Computed values

r2SCAN run on YIn2Ga in P4/mmm, No. 123 finished: width of the photon-energy range with hyperbolic dispersion = 0.00 eV, interband ε_2 averaged over 800–2500 nm = 33
r2SCAN run on LaRuRhGa2 in I-4m2, No. 119 finished: width of the photon-energy range with hyperbolic dispersion = 0.00 eV, interband ε_2 averaged over 800–2500 nm = 40
r2SCAN run on La6Zn5Bi in Cmmm, No. 65 finished: width of the photon-energy range with hyperbolic dispersion = 0.00 eV, interband ε_2 averaged over 800–2500 nm = 39
r2SCAN run on Sr2Au5Ga3 in P-4m2, No. 115 finished: width of the photon-energy range with hyperbolic dispersion = 0.30 eV, interband ε_2 averaged over 800–2500 nm = 38